Simulation summary

According to transition-state theory on r2SCAN+rVV10, the etch step H2O2(g) → H2O (near the surface, with no covalent bond to it) + O (on the site's own Si and its neighbour Si), with the surface's Si-Si (the named bond) parted (the first reaction of H2O2 near the Si-Si chain bond of (*Si)(*SiH)2SiH) on hydrogen-terminated silicon (110) with one Si-H bond per top-layer atom (supercell cross-section 1.25 nm²) (remark: this method missed its lab check on barriers; another bond may react more easily) has a base-10 logarithm of the reaction rate in s⁻¹ per unoccupied site, starting from the gaseous reactant at 1 Torr and 25 °C of -7.2, a base-10 logarithm of the reaction rate in s⁻¹ per unoccupied site, starting from the gaseous reactant at 1 Torr and 250 °C of -2.6, a base-10 logarithm of the reaction rate in s⁻¹ per unoccupied site, starting from the gaseous reactant at 1 Torr and 600 °C of 0.0, a log10 of the rate constant in s⁻¹ for reaction from the adsorbed state at 25 °C of -0.8 and a log10 of the rate constant in s⁻¹ for reaction from the adsorbed state at 250 °C of 4.7.

At the harmonic transition-state theory on rev-vdW-DF2 level, the reaction Al(dmap)Cl* → Al(dmap)* + Cl* on Al-terminated NiAl(100) (dmap: 1-dimethylamino-2-propoxide) (remark: this method missed its lab check on barriers) shows a log10 of the forward rate constant in s⁻¹ at 200 °C of 11.6, a log10 of the forward rate constant in s⁻¹ at 300 °C of 11.8, a log10 of the forward rate constant in s⁻¹ at 400 °C of 11.9 and a log10 of the reverse rate constant in s⁻¹ at 300 °C, per site at unit coverages of 10.0.

According to HSE06 on r2SCAN geometries, a Zn atom (bonded to 4 O; 3.50 Å from the defect) at interstitial H (charge +1; as a hydroxyl; nearest metals Zn at 2.4 Å, Zn at 2.4 Å, Zn at 2.4 Å, Zn at 2.7 Å and Ga at 2.7 Å) in amorphous Ga-Zn mixed oxide with a molar Ga-to-Zn ratio of 1:1 (remark: such values missed their lab check; a learned potential made the glass; the sign means little, as η is near 1) has a zinc-67 quadrupolar coupling C_Q of -15.4 MHz.

At the HSE06 level, an Ir$_{\mathrm{Cd}}$ center in hawleyite (CdS) shows a photoluminescence linewidth at 300 K for recombination of a conduction-band electron with the defect in charge state +1 of 0.38 eV.

At the RPBE level, interstitial C at the Σ5 (310)[001] symmetric tilt grain boundary in fluorite CoSi2 (with 1.12 solute atoms per square nanometre) (remark: not checked against measurements; a lower structure may exist) shows a ΔE$_{seg}$, most stable site, referenced to the like site in bulk CoSi$_2$ (negative for binding) of -1.21 eV.

At the r²SCAN level, an In atom (neighbours O at 2.01, 2.09, 2.09 and 2.11 Å; nearest metal In at 3.11 Å; 2.25 Å from the defect) at an O vacancy (charge +2; the missing O was bonded to 2 In and 2 Zn; nearest metals Zn at 2.1 Å, In at 2.3 Å, In at 2.3 Å, Zn at 2.4 Å and Zn at 3.5 Å) in amorphous 2:1:3 indium-gallium-zinc oxide (remark: such values missed their lab check, which had only other elements; a learned potential made the glass) shows a ¹¹⁵In NMR quadrupolar coupling parameter C_Q of 343 MHz and a quadrupolar asymmetry parameter η$_Q$ of 0.76.

According to RPBE on rescaled PBEsol geometries, a substrate-free layer, 0.8 nm thick, parallel to the (111) plane of Ni (#225) (4-atomic-layer film with current flowing along [10-1] at 300 K) (remark: not checked against measurements) has a width-normalized ballistic conductance of 15.6 G₀/nm, a G$_{ballistic}$/A of 1.48 ×10¹⁵ S/m², a bulk-normalized ballistic conductance per area of 0.847, a σ/σ$_{bulk}$ (same constant τ) of 0.894 and a majority-spin fraction of the ballistic conductance of 35 %.

At the r2SCAN on r2SCAN+rVV10 geometries level, a surface O atom (bonded to H and 3 Zn; donating an H bond to O; 1.7 Å below the adsorbate-free surface's top heavy atom) beside reacted HCOOH (split into CHO2 (on Zn) and H (on O)) on hydroxylated wurtzite ZnO(10-10), with 3.0 terminal OH, 3.0 bridging OH and 3.0 H2O per nm² (coverage 0.75 per nm²) (remark: other products may be lower) shows a ground-state Bader charge of O of -1.33 e and a q$_{Bader}$(O) with the core hole (hole charge included) of -0.88 e.

At the r2SCAN+rVV10 on r2SCAN geometries level, normal-density amorphous SiO$_2$ prepared by bond switching with a single Ag interstitial (midgap Fermi level) (remark: not checked against measurements; the glass is a bond-switching model) shows a charge state with the lowest formation energy of 1 e.

At the HSE06 level, a nearest-neighbor Si$_{\mathrm{Al}}$–Te$_{\mathrm{As}}$ pair in aluminum arsenide (AlAs) (energetically preferred configuration in each charge state) (remark: the pair may not be bound; not checked against measurements) shows a charge-state transition level (2+/0) referenced to the VBM of 1.29 eV, a linear pressure coefficient of ε(+2/0) − E$_{VBM}$ of -3 meV/GPa and a pressure coefficient of the (+2/0) transition level relative to the conduction band, as depth below the CBM of -19 meV/GPa.

At the r2SCAN + T-matrix level, a N$_{\mathrm{O}}$ center in bixbyite In$_2$O$_3$ (+3 charge state with 2 unpaired electrons, N displaced from the lattice site on relaxation) (remark: not checked against measurements; the defect's scattering is probably a little low; a charged defect's resonance can depend on the cell's size; leaves out scattering by the defect's spin or reorientation; rough, as an atom is too loosely held to be harmonic) shows a f$_{res}$,min from the phonon scattering phase shifts, sharp or broad resonance of 1.6 THz.

At the transition-state theory on RPBE//r2SCAN+rVV10 level, the etch step (*N)2SiF2 + HCl(g) → (*N)SiClF2 + *NH (HCl breaking the Si-N back bond; once the site has reacted with 1 HF) on NH$_2$/NH-terminated β-Si$_3$N$_4$(10-10) (4.5 NH$_2$/nm², 4.5 NH/nm²) (supercell cross-section 1.32 nm²) (remark: r2SCAN+rVV10 missed its lab check on barriers; a higher saddle may lie on the way; the saddle covers only a later part of the step) shows a base-10 logarithm of the reaction rate in s⁻¹ per unoccupied site, starting from the gaseous reactant at 1 Torr and 250 °C of -13.3 and a base-10 logarithm of the reaction rate in s⁻¹ per unoccupied site, starting from the gaseous reactant at 1 Torr and 600 °C of -7.1.

According to r²SCAN, tin diffusing by the vacancy mechanism in hafnium carbide (HfC) (#225) (Hf-site substitutional–vacancy pair, vacancy also on the Hf site) has a Bader charge of Sn in the lowest-energy configuration of 1.06 e, a m_Sn, lowest-energy state of 0 Bohr magnetons, a defect relaxation volume in the ground state of 3.5 Å^3 and a d$_{min}$(Sn-C) in the lowest-energy configuration of 2.31 angstrom.

At the PBE0-D3(BJ)//ωB97X-D3(BJ) level, WOF$_4$ + SiCl(CH$_3$)$_3$ → WOClF$_3$ + SiF(CH$_3$)$_3$ (gas-phase ligand exchange) (remark: not checked against measurements) shows a Δ$_r$H(298 K) of -12.6 kJ/mol.

According to r2SCAN+rVV10, an antiparallel bilayer of H-WTe2 on SnS2 in AbC CbC stacking (sites lettered from the bottom, anions in capitals, strained to a common lattice) (remark: not checked against measurements; rough, as the gap is nearly or fully closed) has an energy relative to AbC AcA stacking of 85.23 meV per unit cell, an interlayer spacing d (between the facing atomic planes) of 3.971 angstrom and an electrostatic potential difference (vacuum above minus vacuum below) of 177.1 mV.

At the PBE0-D3(BJ)/SMD//B3LYP-D4 level, the Si–N bond-breaking reaction of Si(NH$_2$)(OH)$_2$-N(SiH$_3$)$_2$ (a cluster representing silicon nitride) with F⁻ and NH$_4$⁺ in water (associative mechanism, 3 additional explicit waters, preformed etchant complex at 1 mol/L) (remark: this method missed its lab check; the change with temperature is unreliable; ωB97M-V's Si-N barriers are far below those from measured etch rates) shows a log10 of the reaction rate per bond in 1/s from the Eyring equation at 80 °C with the preassociated etchant complex at 1 M of 4.2.